Relaxed structures from a DFT study of Pd on Si's site at the Frank partial of interstitial type in Si (Fd-3m)

They can include metastable forms and reference structures, such as a clean host or a free molecule. Learned potentials proposed many of the starting structures, and made any amorphous part.

The defect in the dipole's cell (PdSi623, charge -2), relaxed in r2SCAN:
624
Lattice="20.0514 -20.3168 -0.0005 20.2121 20.3168 -0.0013 0 0 15.3992" pbc="T T T"
Si 25.353 -12.396 0.017
Si 25.372 -10.053 0.049
Si 18.648 -9.758 0.018
Si 14.115 -9.158 0.007
Si 20.898 -9.009 0.035
Si 14.138 -6.767 0.042
Si 25.576 6.784 0.03
Si 18.799 9.021 0.033
Si 21.049 9.771 0.013
Si 14.328 12.406 0.017
Si 27.656 -9.523 0.09
Si 27.657 -7.144 0.098
Si 20.933 -6.656 0.069
Si 29.914 -6.545 0.098
Si 23.213 -5.967 0.084
Si 16.373 -5.895 0.063
Si 29.952 -4.147 0.116
Si 23.276 -3.588 0.116
Si 16.392 -3.515 0.111
Si 25.573 -2.891 0.128
Si 11.803 -2.809 0.118
Si 18.672 -2.737 0.116
Si 21.053 2.748 0.111
Si 27.92 2.836 0.093
Si 23.334 3.524 0.096
Si 16.458 3.604 0.129
Si 23.341 5.907 0.053
Si 16.499 5.98 0.09
Si 9.776 6.561 0.124
Si 18.779 6.669 0.069
Si 12.041 7.144 0.109
Si 12.036 9.526 0.089
Si 14.32 10.061 0.051
Si 25.681 -0.469 0.211
Si 18.73 -0.365 0.177
Si 21.01 0.375 0.169
Si 14.17 2.895 0.159
Si 9.756 4.164 0.172
Si 27.98 0.357 0.283
Si 14.18 0.474 0.272
Si 11.917 -0.294 0.424
Si 8.293 -1.337 1.477
Si 31.491 1.39 1.494
Si 6.004 -1.135 1.604
Si 33.722 -1.122 1.686
Si 5.944 1.126 1.66
Si 33.741 1.145 1.695
Si 3.833 1.954 1.747
Si 37.783 1.977 1.746
Si 22.069 18.352 1.742
Si 19.722 -19.145 1.762
Si 17.544 -15.996 1.848
Si 6.385 -4.765 1.843
Si 8.504 -3.632 1.841
Si 35.831 -1.942 1.772
Si 22.124 16.009 1.839
Si 19.919 19.159 1.764
Si 24.111 -16.063 1.874
Si 19.741 -15.205 1.863
Si 26.44 -13.253 1.941
Si 13.089 -13.191 1.876
Si 19.748 -12.873 1.901
Si 15.265 -12.217 1.895
Si 21.983 -12.145 1.92
Si 15.277 -9.863 1.928
Si 10.811 -9.566 1.894
Si 17.505 -9.01 1.946
Si 10.861 -7.189 1.889
Si 33.323 -4.733 1.9
Si 35.619 -4.243 1.879
Si 31.219 3.664 1.867
Si 6.356 4.738 1.899
Si 33.307 4.807 1.857
Si 28.847 7.22 1.885
Si 22.199 9.03 1.939
Si 28.894 9.596 1.891
Si 24.428 9.889 1.918
Si 17.7 12.157 1.917
Si 24.432 12.247 1.886
Si 19.936 12.885 1.897
Si 26.616 13.226 1.866
Si 13.25 13.262 1.948
Si 19.929 15.217 1.858
Si 28.741 -10.441 2.019
Si 22.012 -9.808 1.956
Si 24.288 -9.179 1.976
Si 30.997 -7.486 2.012
Si 24.32 -6.814 2.006
Si 17.528 -6.649 1.983
Si 26.601 -6.194 2.025
Si 12.981 -6.025 1.97
Si 19.791 -5.876 1.997
Si 12.974 -3.59 2.032
Si 19.833 -3.512 2.033
Si 22.125 -2.783 2.041
Si 15.235 -2.733 2.042
Si 24.497 2.744 2.022
Si 19.895 3.528 2.032
Si 26.749 3.615 2.005
Si 19.923 5.893 1.995
Si 26.733 6.05 1.961
Si 13.108 6.207 2.037
Si 22.187 6.666 1.974
Si 15.389 6.828 2.012
Si 8.693 7.496 2.034
Si 15.409 9.192 1.978
Si 17.685 9.821 1.955
Si 10.954 10.451 2.015
Si 26.662 -3.786 2.05
Si 28.94 -3.124 2.08
Si 22.185 -0.406 2.081
Si 24.476 0.343 2.1
Si 17.584 0.422 2.108
Si 17.605 2.798 2.055
Si 10.791 3.155 2.132
Si 13.072 3.8 2.074
Si 15.315 -0.339 2.168
Si 28.931 -0.68 2.343
Si 10.873 0.718 2.426
Si 8.818 -0.066 3.34
Si 30.934 0.128 3.352
Si 5.023 -1.924 3.552
Si 32.564 -1.565 3.635
Si 7.14 1.595 3.584
Si 34.695 1.948 3.62
Si 20.742 -18.344 3.693
Si 2.866 -1.159 3.658
Si 36.835 -1.142 3.694
Si 2.83 1.155 3.672
Si 36.835 1.172 3.694
Si 18.919 18.355 3.702
Si 20.82 -16.001 3.784
Si 23.039 -15.265 3.802
Si 16.462 -15.222 3.783
Si 23.075 -12.95 3.842
Si 16.429 -12.9 3.817
Si 18.641 -12.096 3.832
Si 11.955 -10.227 3.821
Si 9.709 -6.537 3.804
Si 5.179 -4.214 3.759
Si 9.727 -4.147 3.79
Si 32.257 -3.856 3.821
Si 7.44 3.88 3.821
Si 29.972 4.184 3.788
Si 34.509 4.239 3.772
Si 29.985 6.564 3.805
Si 32.12 7.727 3.8
Si 25.583 9.182 3.848
Si 27.743 10.253 3.815
Si 21.049 12.112 3.825
Si 27.785 12.617 3.796
Si 23.262 12.922 3.807
Si 16.612 12.959 3.843
Si 23.222 15.244 3.769
Si 16.639 15.273 3.803
Si 18.855 16.011 3.783
Si 25.355 -12.392 3.866
Si 25.375 -10.048 3.899
Si 18.651 -9.755 3.868
Si 27.66 -9.518 3.939
Si 14.116 -9.159 3.855
Si 20.9 -9.007 3.884
Si 27.662 -7.134 3.948
Si 14.138 -6.768 3.891
Si 20.931 -6.655 3.919
Si 23.21 -5.967 3.933
Si 16.374 -5.895 3.912
Si 27.911 2.834 3.942
Si 23.332 3.525 3.94
Si 23.339 5.908 3.901
Si 16.499 5.98 3.939
Si 18.779 6.669 3.917
Si 25.57 6.79 3.879
Si 18.8 9.021 3.882
Si 12.037 9.525 3.937
Si 21.049 9.771 3.862
Si 14.323 10.054 3.904
Si 14.333 12.396 3.869
Si 29.924 -6.546 3.953
Si 29.944 -4.147 3.984
Si 23.265 -3.59 3.964
Si 16.393 -3.515 3.959
Si 25.553 -2.881 3.98
Si 11.802 -2.811 3.967
Si 18.674 -2.736 3.962
Si 18.737 -0.364 4.018
Si 21.022 0.376 4.002
Si 21.053 2.749 3.958
Si 14.169 2.894 4.007
Si 16.457 3.603 3.977
Si 9.755 4.162 4.022
Si 9.776 6.559 3.974
Si 12.041 7.143 3.958
Si 25.561 -0.457 4.079
Si 14.179 0.473 4.119
Si 27.826 0.311 4.187
Si 11.917 -0.295 4.272
Si 8.288 -1.337 5.327
Si 31.404 1.361 5.348
Si 5.998 -1.135 5.458
Si 5.936 1.126 5.515
Si 33.689 1.158 5.507
Si 19.754 -19.147 5.63
Si 35.845 -1.941 5.626
Si 33.739 -1.105 5.575
Si 3.822 1.953 5.605
Si 37.827 1.983 5.624
Si 22.077 18.35 5.598
Si 19.929 19.158 5.625
Si 24.108 -16.064 5.725
Si 17.555 -15.992 5.704
Si 19.749 -15.203 5.716
Si 13.076 -13.202 5.725
Si 15.26 -12.228 5.746
Si 10.811 -9.568 5.745
Si 10.859 -7.19 5.739
Si 6.383 -4.763 5.694
Si 33.328 -4.727 5.746
Si 35.623 -4.243 5.727
Si 8.503 -3.632 5.692
Si 31.188 3.658 5.694
Si 6.354 4.738 5.748
Si 33.304 4.789 5.704
Si 28.841 7.222 5.737
Si 28.889 9.599 5.742
Si 24.43 12.25 5.737
Si 19.938 12.884 5.749
Si 26.614 13.227 5.717
Si 19.932 15.216 5.712
Si 22.127 16.008 5.691
Si 26.439 -13.253 5.79
Si 19.751 -12.871 5.753
Si 21.986 -12.144 5.77
Si 15.272 -9.87 5.778
Si 22.012 -9.808 5.806
Si 24.287 -9.181 5.826
Si 17.501 -9.016 5.796
Si 17.523 -6.654 5.833
Si 12.98 -6.027 5.82
Si 19.786 -5.88 5.847
Si 19.922 5.892 5.844
Si 26.724 6.047 5.808
Si 22.185 6.667 5.823
Si 22.198 9.031 5.79
Si 15.411 9.187 5.83
Si 17.686 9.818 5.806
Si 24.426 9.892 5.77
Si 17.703 12.154 5.77
Si 13.253 13.262 5.792
Si 28.741 -10.441 5.868
Si 31 -7.49 5.866
Si 24.314 -6.817 5.855
Si 26.594 -6.198 5.875
Si 26.636 -3.789 5.901
Si 12.973 -3.591 5.882
Si 19.825 -3.516 5.883
Si 28.913 -3.143 5.944
Si 22.114 -2.787 5.892
Si 15.235 -2.734 5.891
Si 22.145 -0.409 5.943
Si 24.481 2.747 5.876
Si 17.604 2.798 5.903
Si 19.893 3.527 5.879
Si 26.739 3.609 5.858
Si 13.073 3.798 5.923
Si 13.11 6.205 5.886
Si 15.391 6.824 5.863
Si 8.692 7.496 5.883
Si 10.956 10.446 5.865
Si 15.315 -0.339 6.013
Si 24.414 0.348 5.977
Si 17.584 0.421 5.952
Si 10.792 3.154 5.981
Si 28.834 -0.7 6.208
Si 10.877 0.717 6.274
Si 8.823 -0.066 7.187
Si 30.859 0.086 7.192
Si 5.019 -1.924 7.408
Si 7.147 1.596 7.429
Si 32.527 -1.577 7.486
Si 2.861 -1.159 7.52
Si 2.826 1.154 7.539
Si 36.801 1.173 7.53
Si 34.649 1.945 7.456
Si 20.737 -18.346 7.571
Si 20.82 -16.003 7.64
Si 16.458 -15.227 7.634
Si 5.178 -4.213 7.611
Si 9.729 -4.148 7.639
Si 36.829 -1.141 7.555
Si 29.964 4.172 7.637
Si 34.501 4.237 7.625
Si 27.784 12.617 7.647
Si 23.221 15.245 7.623
Si 18.854 16.013 7.633
Si 18.915 18.357 7.559
Si 23.038 -15.266 7.654
Si 23.073 -12.952 7.693
Si 16.424 -12.905 7.668
Si 25.354 -12.395 7.717
Si 18.637 -12.099 7.682
Si 11.954 -10.23 7.672
Si 25.372 -10.051 7.749
Si 18.647 -9.758 7.718
Si 14.114 -9.162 7.706
Si 20.896 -9.011 7.734
Si 14.136 -6.77 7.742
Si 9.709 -6.537 7.655
Si 32.249 -3.87 7.669
Si 7.441 3.881 7.669
Si 29.983 6.561 7.653
Si 25.567 6.789 7.73
Si 32.118 7.722 7.654
Si 18.8 9.02 7.734
Si 25.583 9.182 7.697
Si 21.049 9.77 7.714
Si 27.742 10.255 7.668
Si 21.049 12.112 7.678
Si 14.333 12.401 7.719
Si 23.261 12.923 7.66
Si 16.612 12.961 7.693
Si 16.637 15.275 7.656
Si 27.657 -9.522 7.789
Si 27.656 -7.14 7.798
Si 20.926 -6.659 7.769
Si 29.92 -6.557 7.804
Si 23.204 -5.972 7.783
Si 16.371 -5.897 7.762
Si 29.935 -4.16 7.839
Si 23.251 -3.595 7.816
Si 16.389 -3.517 7.809
Si 25.537 -2.887 7.835
Si 11.804 -2.811 7.818
Si 18.668 -2.739 7.813
Si 21.043 2.749 7.809
Si 27.896 2.825 7.796
Si 23.321 3.528 7.794
Si 16.459 3.601 7.828
Si 23.334 5.911 7.753
Si 16.5 5.977 7.79
Si 9.777 6.559 7.823
Si 18.779 6.668 7.769
Si 12.042 7.139 7.806
Si 12.039 9.52 7.785
Si 14.323 10.056 7.752
Si 25.526 -0.463 7.933
Si 18.717 -0.366 7.872
Si 20.991 0.376 7.859
Si 14.171 2.893 7.858
Si 9.756 4.162 7.871
Si 14.184 0.472 7.97
Si 11.921 -0.295 8.122
Si 27.787 0.3 8.059
Si 8.297 -1.337 9.175
Si 31.371 1.357 9.173
Si 6.008 -1.135 9.305
Si 33.697 -1.106 9.437
Si 5.952 1.126 9.363
Si 33.655 1.156 9.353
Si 19.699 -19.147 9.49
Si 6.386 -4.765 9.544
Si 8.505 -3.632 9.542
Si 35.811 -1.936 9.477
Si 3.842 1.954 9.453
Si 37.752 1.973 9.493
Si 31.178 3.652 9.541
Si 22.122 16.01 9.543
Si 22.06 18.353 9.456
Si 19.906 19.158 9.49
Si 24.112 -16.063 9.576
Si 17.541 -15.999 9.558
Si 19.739 -15.209 9.568
Si 26.44 -13.254 9.64
Si 13.072 -13.208 9.58
Si 19.743 -12.877 9.604
Si 15.254 -12.232 9.597
Si 21.979 -12.149 9.621
Si 15.269 -9.874 9.63
Si 10.81 -9.57 9.596
Si 17.497 -9.019 9.646
Si 10.86 -7.191 9.59
Si 33.322 -4.728 9.602
Si 35.616 -4.241 9.578
Si 6.357 4.738 9.598
Si 33.297 4.781 9.559
Si 28.841 7.214 9.591
Si 22.199 9.03 9.641
Si 28.892 9.594 9.59
Si 24.427 9.89 9.62
Si 17.7 12.157 9.623
Si 24.432 12.248 9.587
Si 19.935 12.885 9.6
Si 26.615 13.226 9.568
Si 13.249 13.261 9.642
Si 19.927 15.218 9.564
Si 28.74 -10.444 9.717
Si 22.007 -9.813 9.657
Si 24.283 -9.187 9.676
Si 31 -7.504 9.713
Si 24.308 -6.823 9.705
Si 17.52 -6.657 9.684
Si 26.588 -6.207 9.726
Si 12.98 -6.027 9.671
Si 19.782 -5.884 9.697
Si 26.628 -3.799 9.749
Si 12.974 -3.591 9.733
Si 19.819 -3.52 9.734
Si 22.105 -2.791 9.745
Si 15.235 -2.734 9.743
Si 24.47 2.744 9.725
Si 19.893 3.527 9.734
Si 26.728 3.608 9.712
Si 19.922 5.892 9.697
Si 26.72 6.044 9.658
Si 13.11 6.206 9.736
Si 22.186 6.666 9.678
Si 15.391 6.826 9.712
Si 8.693 7.494 9.732
Si 15.409 9.19 9.679
Si 17.685 9.82 9.657
Si 10.957 10.437 9.711
Si 28.903 -3.151 9.79
Si 22.122 -0.413 9.791
Si 24.379 0.345 9.825
Si 17.584 0.421 9.812
Si 17.604 2.798 9.756
Si 10.793 3.155 9.831
Si 13.073 3.799 9.774
Si 15.315 -0.339 9.869
Si 28.82 -0.706 10.043
Si 10.879 0.717 10.124
Si 8.826 -0.068 11.038
Si 30.821 0.121 11.046
Si 5.029 -1.925 11.252
Si 7.152 1.596 11.282
Si 20.747 -18.346 11.399
Si 32.481 -1.563 11.359
Si 2.873 -1.159 11.361
Si 36.769 -1.144 11.427
Si 2.834 1.154 11.374
Si 36.706 1.17 11.406
Si 34.519 1.907 11.371
Si 18.871 18.361 11.418
Si 20.82 -16.003 11.487
Si 23.038 -15.266 11.503
Si 16.438 -15.241 11.485
Si 23.072 -12.953 11.542
Si 16.413 -12.916 11.52
Si 18.628 -12.107 11.532
Si 11.954 -10.233 11.523
Si 9.709 -6.538 11.505
Si 5.18 -4.215 11.46
Si 9.73 -4.148 11.489
Si 32.238 -3.865 11.519
Si 7.443 3.881 11.52
Si 29.951 4.163 11.486
Si 34.478 4.213 11.485
Si 29.982 6.548 11.505
Si 32.113 7.72 11.507
Si 25.584 9.179 11.547
Si 27.746 10.25 11.518
Si 21.049 12.112 11.527
Si 27.787 12.613 11.496
Si 23.263 12.921 11.509
Si 16.606 12.965 11.545
Si 23.222 15.243 11.471
Si 16.629 15.28 11.51
Si 18.845 16.015 11.485
Si 25.352 -12.397 11.565
Si 25.37 -10.055 11.598
Si 18.642 -9.765 11.568
Si 27.655 -9.528 11.637
Si 14.113 -9.162 11.558
Si 20.891 -9.017 11.584
Si 27.653 -7.149 11.647
Si 14.137 -6.769 11.593
Si 20.921 -6.665 11.619
Si 29.919 -6.576 11.646
Si 23.199 -5.98 11.634
Si 16.372 -5.896 11.614
Si 27.889 2.817 11.64
Si 23.338 5.908 11.606
Si 16.499 5.98 11.64
Si 18.779 6.668 11.619
Si 25.57 6.789 11.582
Si 18.8 9.02 11.584
Si 12.037 9.522 11.638
Si 21.049 9.77 11.563
Si 14.321 10.058 11.601
Si 14.328 12.402 11.572
Si 29.931 -4.191 11.672
Si 23.247 -3.605 11.666
Si 16.391 -3.516 11.661
Si 25.529 -2.904 11.685
Si 11.803 -2.81 11.668
Si 18.671 -2.738 11.667
Si 18.729 -0.365 11.73
Si 21.009 0.375 11.726
Si 21.049 2.749 11.663
Si 14.17 2.894 11.708
Si 23.329 3.525 11.652
Si 16.458 3.603 11.679
Si 9.757 4.163 11.721
Si 9.777 6.56 11.673
Si 12.042 7.141 11.657
Si 25.492 -0.486 11.761
Si 14.182 0.474 11.822
Si 27.724 0.287 11.86
Si 11.92 -0.295 11.973
Si 8.296 -1.337 13.026
Si 6.008 -1.135 13.155
Si 5.947 1.126 13.211
Si 31.117 1.248 13.166
Si 19.725 -19.148 13.314
Si 35.722 -1.921 13.349
Si 33.453 1.123 13.268
Si 3.836 1.954 13.299
Si 37.786 1.973 13.303
Si 22.073 18.35 13.292
Si 19.924 19.158 13.318
Si 24.111 -16.063 13.424
Si 17.543 -16.001 13.402
Si 19.739 -15.208 13.415
Si 13.066 -13.217 13.43
Si 15.247 -12.233 13.447
Si 10.811 -9.566 13.445
Si 10.863 -7.19 13.439
Si 6.386 -4.766 13.393
Si 35.603 -4.233 13.429
Si 8.505 -3.633 13.391
Si 33.574 -1.133 13.371
Si 31.151 3.599 13.386
Si 6.357 4.738 13.448
Si 33.266 4.77 13.406
Si 28.849 7.215 13.441
Si 28.897 9.592 13.441
Si 24.432 12.247 13.437
Si 19.935 12.885 13.448
Si 26.616 13.225 13.417
Si 19.927 15.217 13.41
Si 22.123 16.008 13.39
Si 26.439 -13.254 13.49
Si 19.744 -12.877 13.452
Si 21.979 -12.15 13.469
Si 15.27 -9.874 13.479
Si 22.006 -9.816 13.506
Si 24.28 -9.19 13.525
Si 17.498 -9.017 13.497
Si 17.523 -6.655 13.534
Si 12.981 -6.024 13.52
Si 19.786 -5.881 13.549
Si 33.312 -4.72 13.459
Si 19.923 5.892 13.546
Si 26.734 6.046 13.504
Si 22.187 6.667 13.527
Si 22.2 9.03 13.49
Si 15.409 9.191 13.529
Si 17.684 9.82 13.505
Si 24.428 9.889 13.47
Si 17.7 12.156 13.469
Si 13.241 13.27 13.491
Si 28.739 -10.443 13.568
Si 30.994 -7.496 13.569
Si 24.307 -6.829 13.554
Si 26.585 -6.217 13.574
Si 26.637 -3.818 13.593
Si 12.974 -3.589 13.582
Si 19.828 -3.516 13.587
Si 28.906 -3.161 13.594
Si 22.118 -2.788 13.599
Si 15.235 -2.732 13.593
Si 24.493 2.739 13.579
Si 17.605 2.799 13.606
Si 19.894 3.528 13.585
Si 26.747 3.611 13.566
Si 13.073 3.8 13.624
Si 13.109 6.207 13.587
Si 15.39 6.827 13.562
Si 8.692 7.495 13.582
Si 10.954 10.444 13.564
Si 28.871 -0.736 13.699
Si 22.165 -0.411 13.658
Si 15.315 -0.338 13.719
Si 24.445 0.339 13.7
Si 17.583 0.422 13.662
Si 10.793 3.156 13.681
Si 10.878 0.718 13.974
Si 8.824 -0.067 14.888
Si 5.025 -1.925 15.101
Pd 30.513 0.114 15.126
Si 7.149 1.596 15.13
Si 34.599 1.925 15.132
Si 20.742 -18.346 15.242
Si 2.868 -1.159 15.207
Si 36.811 -1.144 15.236
Si 2.83 1.154 15.222
Si 36.764 1.172 15.207
Si 18.902 18.358 15.242
Si 20.82 -16.003 15.334
Si 16.44 -15.234 15.328
Si 5.179 -4.214 15.308
Si 9.729 -4.148 15.339
Si 32.303 -1.513 15.291
Si 34.484 4.221 15.317
Si 27.788 12.613 15.345
Si 23.222 15.243 15.319
Si 18.848 16.014 15.33
Si 23.038 -15.266 15.352
Si 23.073 -12.952 15.391
Si 16.42 -12.909 15.365
Si 18.634 -12.1 15.38
Si 11.956 -10.229 15.371
Si 9.71 -6.538 15.353
Si 32.264 -3.835 15.386
Si 7.442 3.881 15.37
Si 29.988 4.17 15.353
Si 29.996 6.552 15.357
Si 32.116 7.728 15.356
Si 25.587 9.177 15.396
Si 27.746 10.25 15.365
Si 21.049 12.112 15.375
Si 23.263 12.921 15.357
Si 16.608 12.964 15.39
Si 16.63 15.278 15.351
